The (001) surface plane of Cu1 O8 P2 Sr2 (space group C2/m) (thickness t = 6.3 Å) was studied in HISS (remark: not the ground state), where its computed band gap equals 4.75 eV.
Neutral interstitial Cu in Cu6 O8 Sn1 (space group Fm-3m) (relative to the pure elements, supercell of 30 atoms) was studied in HSE06 (remark: doubtful: it includes the strain energy of another functional's geometry), where its defect formation enthalpy ΔHf equals 2.13 eV.
Within r2SCAN+D3(BJ), S8 Sn1 Ta1 V2 (space group P2/m) is found to have a density of states N(E) averaged over approximately EF ± 0.4 eV of 0.358 states/eV per atom, an electron spin polarization in an energy window around EF of 81.26 % and a max. atomic spin moment ms of 1.595 Bohr magnetons.
I6 Mg2 V1 (space group P-31m) was studied in rVV10, where its volume per atom equals 33.8 Å³ per atom.
YLu5Al2N2 (space group I4/mmm) was studied in MACE-MPA-0 (machine-learned potential), where its bulk modulus K equals 94 GPa.
Within PBEsol, Hf6 Ir1 Pt1 (space group Pm-3) is found to have a volume per atom of 18.7 Å³ per atom.
Within r2SCAN+rVV10, a neutral missing Cu atom in Cu3 Sb1 Se4 (space group P-43m) (relative to the pure elements, supercell of 32 atoms) is found to have a defect formation enthalpy ΔHf of 0.63 eV.
Within r2SCAN, the (001) surface plane of Rh1 Si2 Ti2 (space group C2/m) (thickness t = 7.9 Å) is found to have an average nearest-neighbor distance of 2.454 angstrom, a film thickness measured between the outermost atomic centers of 6.362 angstrom and a shortest nearest-neighbor distance of 2.268 angstrom.
A freestanding sheet of beta-cuprous iodide (space group P-3m1) (2-layer) was studied in LDA, where its VBM depth below vacuum equals 5.01 eV. As measured, CuI (F-43m) has an ionisation energy of 6 eV (photoemission threshold).
Fe1 Ru1 Sc1 Ta1 (space group F-43m) was studied in PBEsol, where its computed band gap equals 0.00 eV.
ordered Mo2As2.5P0.5 (space group Cm) was studied in PBEsol, where its enthalpy of formation equals -0.37 eV atom⁻¹.
A neutral C interstitial in Sc3Ga (space group Pm-3m) (32-atom cell, Sc-rich) was studied in AM05 (remark: doubtful: it includes the strain energy of another functional's geometry), where its defect formation enthalpy ΔHf equals -1.95 eV.
Sc incorporated on the Ta sublattice (site 2 of 2) in ordered Ta0.8Nb0.2Ir (space group P4/mmm) (substituted fraction x = 1/16) was studied in PBEsol, where its substitution energy equals -0.01 eV.
Ti substituting for Sc (site 2 of 2) in YSc2GaN4 (space group Pm) (1 in 8) was studied in PET-OMat-S (machine-learned potential), where its substitution energy equals 0.30 eV.
Al1 Cu2 Ir1 Sc4 (space group R-3m) was studied in r2SCAN, where its volume per atom equals 17.5 Å³ per atom.
The (100) surface of NiAl2 (space group C2/m) (19.2 Å film) was studied in r2SCAN, where its workfunction equals 4.49 eV.
The (010) surface of SnS (space group P212121) (14.8 Å film) was studied in HSE06, where its average nearest-neighbor distance equals 2.555 angstrom, its film thickness measured between the outermost atomic centers equals 13.37 angstrom and its shortest nearest-neighbor distance equals 2.479 angstrom.
Ag substituting for Ru in LaYRuPd (space group F-43m) (1 in 8) was studied in r2SCAN (remark: doubtful), where its substitution energy equals -0.26 eV.
Within HISS, IrCoPtAl (space group P4mm) is found to have a density of states N(E) averaged over approximately EF ± 0.2 eV of 0.249 states/eV per atom, an electron spin polarization in an energy window around EF of -9.23 % and a max. atomic spin moment ms of 2.455 Bohr magnetons.
Within r2SCAN, the (10-10) surface of Sc4AgIn2Ga (space group R-3m) (7.0 Å film) is found to have a density of states N(E) averaged over approximately EF ± 0.2 eV of 0.757 states/eV per atom.
Within r2SCAN, the (010) surface plane of Cu2 Se1 Sn1 Te3 Zn1 (space group Cm) (thickness t = 4.2 Å) is found to have an average nearest-neighbor distance of 2.532 angstrom, a film thickness measured between the outermost atomic centers of 4.213 angstrom and a shortest nearest-neighbor distance of 2.402 angstrom.
Within PBEsol, Al8 Ir2 Ti1 (space group Immm) is found to have an enthalpy of formation of -0.59 eV atom⁻¹.
Within EAM (force field), Au8 Cu7 Mo1 (space group Fmmm) (closely spaced impurity pair) is found to have a pair binding energy (negative = bound) of -0.096 eV.
The (110) surface plane of Al4 Ir1 Ni1 Ru4 (space group P4mm) (thickness t = 4.1 Å) was studied in r2SCAN, where its surface energy per unit area equals 2.41 J/m².